{"formula": "amorphous InGaZnO4 of low density (5.53 g/cm³)", "case": "Zn atom (neighbours O at 1.93, 1.94 and 2.07 Å; H at 1.76 Å; nearest metal In at 2.84 Å; 1.76 Å from the defect) at interstitial H (charge -1; as H on metal; nearest metals Zn at 1.8 Å, In at 1.9 Å, Zn at 2.5 Å, Ga at 2.8 Å and In at 3.1 Å)", "xc": "r2SCAN", "remark": "such values missed their lab check; a learned potential made the glass; usually not the lowest form at this charge", "⁶⁷Zn quadrupolar coupling constant C_Q [MHz]": -31.1, "quadrupole asymmetry parameter η": 0.50}